Calculated properties

TiVO$_{4}$ in #119, +1.2% (001) biaxial strain by PBE → theoretical band gap 0.00 eV
ZrMn$_{2}$ Laves phase by TPSS → theoretical band gap 0.00 eV
BaPbZr2O6 in P4/mmm, +1% biaxial strain in the (001) plane by PBE → theoretical band gap 3.21 eV
3C-SiC in F-43m by GW (G0W0 from PBE) → theoretical band gap 2.22 eV; vs experiment: band gap 2.2 eV (3C, 298 K)
NaBiTi$_{2}$O$_{6}$ in #12 by PBE → theoretical band gap 2.81 eV; vs experiment: Na0.5Bi0.5TiO3 (alloy, R3c): optical gap 3.03 eV (ceramic, UV-visible)
BaPbTi2O6 in Amm2 by PBE+U → theoretical band gap 2.70 eV
LiCuZr$_{4}$Sb$_{6}$ in #121, uniaxial strain ∥ [110]: -2% by PBEsol → theoretical band gap 0.00 eV
ordered Sn$_{0.2}$Si$_{0.8}$C in #156 by GFN1-xTB (tight binding) → theoretical band gap 1.78 eV
Pb$_{2}$AsNbO$_{6}$ in #38 by HSE06@PBE → theoretical band gap 2.55 eV
Sb$_{2}$Te$_{3}$, two-dimensional crystal by HSE06@PBE → theoretical band gap 1.14 eV
NaBiZr$_{2}$O$_{6}$ in #25 by WC → theoretical band gap 3.12 eV
ZrO$_{2}$ in #137, +3.38% shear, axes [110] and [001] by HSE06@PBE → theoretical band gap 6.10 eV; vs experiment: unstrained ZrO2 (tetragonal, P42/nmc): band gap 5.8 eV